Mn2HfAs2 [I4/mmm] by PBEsol+DMFT → largest persistent d-electron local moment in the paramagnet 0.461 Bohr magnetons, largest equal-time local magnetic moment of any d shell 1.938 Bohr magnetons, quasi-particle mass in units of the bare band mass 1.471
V2Mo2SeTe7 [P3m1], on the lattice of W2Mo2SeTe7 by PBEsol+DMFT → largest persistent d-electron local moment in the paramagnet 0.777 Bohr magnetons, largest equal-time local magnetic moment of any d shell 2.019 Bohr magnetons, quasi-particle mass in units of the bare band mass 1.730
C16H24Br4CuN2 [C2], constrained to the C16H24Cl4CuN2 lattice by PBEsol+DMFT (remark: doubtful: the run may have ended in a false, metastable or unconverged electronic or spin state) → largest persistent d-electron local moment in the paramagnet 0.080 Bohr magnetons, largest equal-time local magnetic moment of any d shell 0.332 Bohr magnetons, quasi-particle mass in units of the bare band mass 1.027
isoferroplatinum (Pt3Fe) by PBEsol+DMFT (remark: not the ground state) → largest persistent d-electron local moment in the paramagnet 2.926 Bohr magnetons, largest equal-time local magnetic moment of any d shell 3.062 Bohr magnetons